DFT results

We ran DFT-r2SCAN on BaSrCuAsO [Pm, no. 6] and found that its bulk modulus K is 58 GPa.